First-principles data

formula	space group	system	theory	remark	result
tetragonal Ca₅Cu₂Cd	No. 140	relaxed using the r2SCAN functional	HSE06 + Boltzmann transport with a constant mean free path	the same calculation in r2SCAN missed its lab check	Hall carrier concentration n_H at 295 K (from the magnitude of the mean R_H) 16.7 ×10²² cm⁻³; μ_H(295 K) per nm of mean free path 0.185 cm²/(V s)
the asymmetric 22° grain boundary (-1 0 -5)/(1 0 2) in C54 TiSi2	-	with a the shortest axis and c the longest	PBEsol + Landauer transport	the same calculation in r2SCAN missed its lab check on pure metals' clean boundaries	ASR (area-specific resistance) 1.88 fΩ m²; electron reflection coefficient R (mean), (1̄ 0 5̄) side incidence 50.7 %; electron reflection coefficient R (mean), (1 0 2) side incidence 54.0 %; G/A (Landauer) 0.2790 ×10¹⁵ S/m²
gas-phase reaction MoHI3 → MoI2 + HI	-	-	PBE0-D3(BJ)//ωB97M-V	not checked against measurements; the products need a change of spin	H_TS − H_reactants at 298 K, single step 235.9 kJ/mol
Al₂O₃ on (0001)-oriented GaN	-	Al atom (bonded to 3 O at 1.68 to 1.73 Å; 2.0 Å from the defect's centre; 4.6 Å into the amorphous Al2O3 from the interface at the Ga face (0001) of GaN) at an O vacancy (charge +2; 4.8 Å into the amorphous Al2O3 from the interface at the Ga face (0001) of GaN) in a stack	HSE06 ΔSCF	atoms' shifts narrowly missed their lab check; one small model of the interface; the glass has partly ordered; includes a wider rearrangement of the stack; the frozen core made Al's shifts 12% off in test molecules; not converged with the cell's size	Al 2p binding energy shift relative to the average inside the defect-free amorphous Al₂O₃ 1.67 eV
Ni	Fm-3m	O trapped at a vacancy, ferromagnetic, vacancies in equilibrium, under 1 bar each of H2O and H2, if no compound forms	PBEsol on rescaled RPBE geometries	not checked against measurements	log10 of the oxygen solubility (atoms per host atom) at 100 °C -44.3; log10 of the oxygen solubility (atoms per host atom) at 400 °C -24.9; log10 of the oxygen solubility (atoms per host atom) at 800 °C -15.8
AlCl3 adsorbed on Al/Rh-terminated RhAl(110)	-	-	rev-vdW-DF2	-	shortest adsorbate-to-substrate Al–Rh bond distance 2.44 Å; minimum Al(ads)-Al(surf) bond distance 2.96 Å; shortest adsorbate-to-substrate Cl–Rh bond distance 2.56 Å; shortest adsorbate-to-substrate Cl–Al bond distance 2.46 Å; max. Al-Cl bond length (adsorbate) 2.31 Å
the aqueous cleavage of the Si-O bond of SiF2-O in the ring SiF2O(SiH2O) (a cluster model of strained SiO2) by water	-	3 further explicit waters, in pure water, associative path	r2SCAN-D4/SMD//B3LYP-D4	this method missed its lab check; in ωB97M-V/SMD it lies below a neighboring minimum, so is no barrier from that side	Gibbs energy ΔG of transition state 2 (transfer of hydrogen) relative to the infinitely separated reactants at 25 °C -49.2 kJ/mol; Gibbs energy ΔG at 25 °C of transition state 3 (silicon–oxygen bond cleavage accompanied by hydrogen transfer) referenced to infinitely separated reactants -55.2 kJ/mol
otherwise H-covered Si(001)-2×1, with its top layer of Ge	-	reaction SiH2* → Si* + H2(g) (elimination from an adsorbed fragment; the group's H leaves with one of its own H atoms) bridging neighbouring atoms of two dimers in one row (Ge and Ge), 2.36 nm² cell	transition-state theory on r2SCAN+rVV10	not checked against measurements	log10[k(400 °C)/s⁻¹] -0.7; log10[k(600 °C)/s⁻¹] 2.6; log10[k(800 °C)/s⁻¹] 4.7; log10[k(1000 °C)/s⁻¹] 6.1
a-GaZnO (Ga:Zn = 5:1)	-	O atom (bonded to 3 Ga at 1.88 to 1.97 Å), melt-quench model no. 1, without defects	LAK on r2SCAN geometries	such values missed their lab check; a learned potential made the glass	¹⁷O NMR quadrupolar coupling parameter C_Q 4.55 MHz
clean β-Si₃N₄(0001) surface	-	C atom (bonded to 3 H and Si; one of 3 alike) of intact adsorbed SiMe3(NMe2), adsorbate coverage of 0.67 per nm²	PBEsol ΔSCF on r2SCAN+rVV10 geometries	not checked against measurements; the surface is metastable, as it has a lower form; at best metastable, as a reacted form is lower	C 1s core-level shift relative to C bonded to 3 H and one Si in gas-phase SiMe3(NMe2) 0.46 eV
gas-phase reaction Ga(SiH3)3 → Ga(SiH3)2 + SiH3	-	-	PBE0-D3(BJ)	not checked against measurements	BDE at 298 K 268.1 kJ/mol; ΔS_rxn at 298 K and 1 bar 148 J/(mol K)
gas-phase abstraction Ru(C2H5)Cp(CO)2 + OH → Ru(C2H4)Cp(CO)2 + H2O	-	-	transition-state theory with Eckart tunneling on r2SCAN-D4//ωB97X-D3(BJ)	not checked against measurements; overstated, as the saddle lies below the reactants	decadic logarithm of the reaction rate constant in cm³ per molecule per second at 100 °C in the high-pressure limit -9.6; decadic logarithm of the reaction rate constant in cm³ per molecule per second at 200 °C in the high-pressure limit -10.2; decadic logarithm of the reaction rate constant in cm³ per molecule per second at 300 °C in the high-pressure limit -10.6; decadic logarithm of the reaction rate constant in cm³ per molecule per second at 400 °C in the high-pressure limit -10.9
a-InZnO (In:Zn = 1:2)	-	O atom (bonded to 1 In and 3 Zn; 3.41 Å from the defect) at interstitial H (charge +1; as a hydroxyl; nearest metals Zn at 2.3 Å, In at 2.6 Å, In at 2.8 Å, In at 2.9 Å and Zn at 3.2 Å)	DFT (r2SCAN)	not checked against measurements; a learned potential made the glass; without the cell's charged background, about 0.2 eV higher per unit of positive charge; with the core hole its sign may differ	initial-state chemical shift of the O 1s binding energy from its mean in the defect-free film 0.45 eV; initial-state oxygen 1s core-electron binding energy minus that of the same atom without the defect 0.03 eV
single Al adatom at a B-type step on Al(111) with 50% Si in the edge row, at every other site	-	-	DFT-PBEsol	the same calculation in r2SCAN+rVV10 missed its lab check on metal adatoms; the added element's arrangement is assumed	energy change on adsorbing a free atom at the step's foot (negative if bound) -3.548 eV
gas-phase DEA channel TaF₅(OH₂) + e⁻ → TaF₅⁻ + H₂O	-	-	r2SCAN-D4//ωB97X-D3(BJ)	not checked against measurements	thermochemical threshold at 0 K -0.14 eV
aluminum-doped Hf₀.₅Zr₀.₅O₂ in the polar Pca2_1 phase, Al on 6.25% of cation sites with compensating V_O on 1.56% of O sites	-	(111)-oriented film, ε = +2% (biaxial), one Hf₁₅Zr₁₅Al₂O₆₃ special quasirandom structure, monodomain, x1 along the long cell axis, x3 along P referenced to fluorite	r2SCAN+rVV10	not checked against measurements	piezoelectric charge constant d33,f of a clamped film, perpendicular to the film plane 3.00 pm/V
the aqueous conversion of [Bi(NH3)4(H2O)4]³⁺ (distorted dodecahedral, singlet) to [Bi(NH3)4(H2O)]³⁺ (square pyramidal, singlet)	-	balanced by liquid water	ωB97M-V/SMD//B3LYP-D4 with no outer waters	not checked against measurements	standard Gibbs free energy change at 25 °C -4.3 kJ/mol
amorphous InGaZnO₄ with a low mass density of 5.53 g cm⁻³	-	Zn atom (bonded to 5 O; 3.96 Å from the defect) at an O vacancy (charge +2; the missing O was bonded to 1 In, 2 Ga and 1 Zn; nearest metals Ga at 2.1 Å, Ga at 2.2 Å, In at 2.5 Å, Zn at 2.8 Å and Ga at 3.7 Å)	LAK on r2SCAN geometries	such values missed their lab check; a learned potential made the glass	⁶⁷Zn C_Q 35.1 MHz
a-InGaZnO (In:Ga:Zn = 1:3:6)	-	O atom (neighbours Ga at 1.85 Å (which has 3 O), Zn at 1.99 Å (4 O), In at 2.17 Å (5 O); 2.41 Å from the defect) at an O vacancy (charge 0; the missing O was bonded to 1 In, 2 Ga and 1 Zn; nearest metals Ga at 1.7 Å, Ga at 1.7 Å, Zn at 1.8 Å, In at 2.7 Å and Ga at 3.2 Å)	r2SCAN ΔSCF	not checked against measurements; a learned potential made the glass	O 1s core-level binding energy shift relative to the O average in the defect-free film -0.06 eV
SiO₂/Si(001) stack compressed biaxially by 1.5%	-	Si atom (bonded to 1 H at 1.47 Å and 3 O at 1.61 to 1.63 Å; 3.6 Å into the amorphous SiO2 from the interface) in a stack	PBEsol ΔSCF on HSE06 geometries	atoms' shifts narrowly missed their lab check; one small model of the interface; the frozen core made Si's shifts 12% too large in test molecules; includes this model's interface dipole	Si 2p binding energy shift relative to the average inside the Si layer 3.35 eV; Si 2p binding energy shift without final-state screening, measured from the average line inside the silicon 1.07 eV; ΔBE(Si 2p) from final-state screening (vs. silicon interior average) 2.28 eV
wurtzite AlN alloyed with Sr and Si at 4.17% and 4.17% of the cation sites, respectively	-	0 GPa, Al₄₄Sr₂Si₂N₄₈ quasirandom supercell, single configuration, one polar domain	DFT-PBEsol	not checked against measurements	piezoelectric stress constant e33 1.56 C/m²; piezoelectric stress constant e31 -0.55 C/m²; piezoelectric stress constant e15 -0.39 C/m²; e31,f -1.05 C/m²
reaction CH₃N(CH)CH₂* + O* → CH₃N(C)CH₂* + OH* on the Mo(110) surface	-	-	optB88-vdW//rev-vdW-DF2	the same calculation in rev-vdW-DF2 missed its lab check	activation energy relative to the separately adsorbed reactants 1.24 eV
antiparallel bilayer of PtSe2 with its upper layer shifted 5/12 of the cell's long diagonal from AbC CbA stacking	-	under a vertical pressure of 2 GPa, sites lettered from the bottom, anions in capitals, AbC AcB is at 1/3	r2SCAN+rVV10	not checked against measurements	ΔE (ΔH) relative to AbC AcB stacking 25.10 meV per unit cell; van der Waals gap (distance between facing atomic planes) 2.795 Å; electrostatic potential step Δφ across the slab (vacuum above minus below) 74.5 mV
near-interfacial V_O in an amorphous Al₂O₃/InGaZn₄O₇ bilayer, both layers amorphous	-	1.4 Å into the amorphous InGaZn4O7 from interface 2, total charge 0, reaction: the O vacancy + H2 → 2 H on its cations	r2SCAN + transition-state theory with a kT/h prefactor	one path at one site in one model; not checked against measurements	base-10 logarithm of the reverse rate constant (s⁻¹) including zero-point energy at 125 °C -2.0; base-10 logarithm of the reverse rate constant (s⁻¹) including zero-point energy at 400 °C 4.3
amorphous SiO₂ with 4.1 × 10¹⁴ F atoms/cm²	-	etch step (*O)2SiF2 + HF(g) + HF(g) → (*O)SiF3 + *OH + HF(g) (HF breaking the Si-O back bond, with a second HF as the proton's relay), Si site with initial bond lengths Si-F 1.56, 1.58 Å and Si-O 1.60, 1.61 Å, breaking the 1.61 Å bond, 1.45 nm² cell	HSE06-D3(BJ)//r2SCAN+rVV10	r2SCAN+rVV10 missed its lab check on barriers; one patch of a glass that a learned potential made; one site of one small amorphous model; the surface is metastable, as it has a lower form	barrier height relative to the separated reactants 0.13 eV; reverse barrier height measured from the adsorbed product state 0.90 eV
gas-phase dissociation GeMe3(OH) → GeMe3 + OH	-	-	r2SCAN-D4//ωB97X-D3(BJ)	not checked against measurements	dissociation energy at 0 K 4.39 eV
CCHC on O-precovered Rh(211) (19.7 O/nm²)	-	A = 1.07 nm²	RPBE//rev-vdW-DF2	the same calculation in rev-vdW-DF2 missed its lab check on clean surfaces; the surface itself rearranges; the layer rearranges into a higher form than its reference, and a lower one may exist; may include a further rebuilding of the surface	formation energy ΔE_f with respect to gaseous CH₄ and H₂ 6.99 eV; ΔΔE_ads vs. clean surface (positive = weaker binding) 2.54 eV
α-quartz GeO2	P3121	S on O's site, charge 0, atom: Ge with 3 O at 1.75 to 1.76 Å and 1 S at 2.17 Å, 2.2 Å from the defect	HSE06 ΔSCF on r2SCAN geometries	such values missed their lab check	Ge 2p core-level shift (CLS) referenced to the ideal bulk crystal -0.16 eV
oxygen-deficient antipolar Pbca ZrO₂ with cation fractions of 6.25% Gd and 3.12% Si compensated by vacancies at 1.56% of the oxygen positions	-	stress-free, Zr₂₉Gd₂SiO₆₃ SQS supercell, one configuration	DFT (r2SCAN)	not checked against measurements	energy relative to the polar orthorhombic Pca2_1 phase 0.9 meV per formula unit
Gd-doped antipolar orthorhombic Pbca ZrO₂ with 6.25% Gd on the cation sites and 1.56% charge-compensating O vacancies on the O sites	-	in-plane lattice fixed to the polar phase's (001) plane at +1% biaxial strain, most stable orientation of this phase, one Zr₃₀Gd₂O₆₃ special quasirandom structure	HSE06 on r2SCAN+rVV10 geometries	not checked against measurements; 4f levels left out	calculated band gap (counting any defect levels) 4.95 eV
cyclo[CH(SiH₃)CHCHCHCH](ads) → cyclo[CH(SiH₂)CHCHCHCH](ads) + H(ads) over Si-terminated CoSi₂ (111)	-	-	optB88-vdW//rev-vdW-DF2	the same calculation in rev-vdW-DF2 missed its lab check; DFT didn't follow the whole path	activation barrier relative to the adsorbed reactant 0.81 eV; energy of the activated complex relative to the reactant in the gas phase 0.00 eV
gaseous Ta(NtBu)F3	-	name: (tert-butylimido)trifluorotantalum	ωB97M-V without VV10//ωB97X-D3(BJ)	not checked against measurements	static isotropic electronic polarizability α_iso 14.4 Å^3